[PBEsol+D3(BJ)] AsTe₂ in C2/m, No. 12, under +3% shear between [001] and [010] (remark: without LO-TO splitting): highest Γ-point phonon frequency = 195 cm-1
[r2SCAN-L] ZrAuCu4 in F-43m: D(E) averaged from about 0.2 eV below to about 0.2 eV above E_F = 0.546 states/eV per atom
[r2SCAN] B2AsSb in R3m: bulk modulus K = 119 GPa
[r2SCAN+D3(BJ)] cinnabar-type HgO: theoretical density = 11.09 g/cm3; vs experimental value: density 11.14 g/cm³ (trigonal)
[PBEsol] ordered PtS₁.₇₅Te₀.₂₅ in R3m, No. 160: computed E_g^dir = 0.837 eV
[RPA@r2SCAN] titanium silver hydride Ti₂AgH₂ in I4/mmm, No. 139: formation energy = -0.20 eV atom⁻¹
[PBEsol] Ga₂AlPN₂ in Imm2, No. 44: formation energy = -0.52 eV atom⁻¹
[PET-OMat-S (machine-learned potential)] RbBeCl3 in Cmc21, +1.6% uniaxial strain along [001]: average volume per atom = 29.5 Å³ per atom
[rMS-RPBEl] cesium gold telluride CsAu₃Te₂ in P3̄m1, No. 164: harmonic average of the effective mass of holes over crystal directions = 1.397 m_0
[r2SCAN+rVV10] AuCu7 in Fm-3m: computed band gap = 0.00 eV
[HSE06] intermetallic Pt₂Al in Cmc2₁, No. 36, using the Ni₂Al cell parameters: D(E) averaged from about 0.2 eV below to about 0.2 eV above E_F = 0.318 states/eV per atom
[MACE-MPA-0 (machine-learned potential)] VCr₃Se₅S in P1, No. 1: bulk modulus K = 56 GPa
[PET-OMAD-S (machine-learned potential)] intermetallic ZrFeRhGa in F4̄3m, No. 216, at 12 GPa: minimum optical phonon frequency ω_min at the Γ point (imaginary modes negative) = 211.7 cm-1
[PBEsol] hafnium niobium molybdenum nitride HfNbMo₂N₄ in P3m1, No. 156 (remark: doubtful): ρ(300 K) = 92.2 uOhm cm
[PBEsol] calcium cadmium zinc selenide Ca₂CdZnSe₄ in Amm2, No. 38: minimum optical phonon frequency ω_min at the Γ point (imaginary modes negative) = 29.65 cm-1, average electronic part of the relative permittivity = 5.564, directionally averaged long-wavelength refractive index = 2.359
[ωB97X] lead selenide PbSe₂ in I4/mcm, No. 140: average volume per atom = 28.4 Å³ per atom
[r2SCAN] intermetallic W₃Zn₂CdIn₆ in Fmmm, No. 69 (remark: without LO-TO splitting): highest Γ-point phonon frequency = 210 cm-1
[r2SCAN+rVV10] Pt3Cu in P63/mmc: computed band gap = 0.00 eV
[HSE06+D3(BJ)] zirconium titanium vanadium sulfide ZrTiVS₆ in Cm, No. 8, using the ZrTiSnS₆ cell parameters: maximum local spin moment = 1.060 Bohr magnetons
[HSE12] intermetallic TiTaAl₄ in Amm2, No. 38: average volume per atom = 15.7 Å³ per atom
[r2SCAN+D4+SOC] HgAt₂ in P4₂/nmc, No. 137: average volume per atom = 44.5 Å³ per atom
[evGW0@r2SCAN] ordered In₀.₇₅Ga₀.₂₅Se in R3m, No. 160: computed band gap = 1.33 eV
[PBEsol] Mn3FeCo2Ni2 in C222 (remark: doubtful): D(E) averaged from about 0.4 eV below to about 0.4 eV above E_F = 1.112 states/eV per atom, spin polarisation near the Fermi level = -27.91 %, isotropic shear modulus μ (Hill approximation) = 124.8 GPa, Young's modulus E in the Hill approximation = 308.1 GPa, maximum zone-centre phonon frequency ω_max of the modelled cell = 290.3 cm-1, maximum local spin moment = 2.459 Bohr magnetons
[SOGGA] Cu₂Te₂S in C2/m, No. 12, +3% equibiaxial strain in (001): average volume per atom = 21.7 Å³ per atom